{"formula": "Ba(OH)I·4H2O", "sg": "P-1", "xc": "r²SCAN+rVV10", "band gap pressure coefficient [meV/GPa]": 90.1, "calculated volume deformation potential of the band gap aV [eV]": -2.50, "calculated slope of the minimum direct gap vs. ln(V/V0) [eV]": -2.53, "bulk modulus under hydrostatic loading [GPa]": 27.7}
{"formula": "CaPt5Sb2", "sg": "Immm", "xc": "r²SCAN", "plasma energy ħω_p [eV]": 3.66, "Fermi velocity vF (rms) [×10⁵ m/s]": 3.62, "electrical resistivity times electron MFP [×10⁻¹⁶ Ω m²]": 15.1, "lowest plasma frequency ωp [eV]": 3.49, "maximum Drude plasma frequency [eV]": 3.87, "ρλ product along the best axis [×10⁻¹⁶ Ω m²]": 14.6}
{"formula": "TaNi2Pt", "sg": "Cmcm", "xc": "r²SCAN", "average interband ε₂ between 800 and 2500 nm": 31}
{"formula": "YMg2Ga6", "sg": "P6/mmm", "xc": "r²SCAN", "plasma energy ħω_p [eV]": 6.34, "Fermi velocity vF (rms) [×10⁵ m/s]": 9.60, "electrical resistivity times electron MFP [×10⁻¹⁶ Ω m²]": 12.6, "lowest plasma frequency ωp [eV]": 6.11, "maximum Drude plasma frequency [eV]": 6.79, "ρλ product along the best axis [×10⁻¹⁶ Ω m²]": 10.7}